Calculated properties

Formula; Symmetry; Functional; Result
orthorhombic ordered Ge0.2Si0.8C; Imm2; r²SCAN; calculated band-gap energy 1.7 eV
Hf2ZrTiS4Se4; C2/m; BEEF-vdW; formation enthalpy -1.4 eV per atom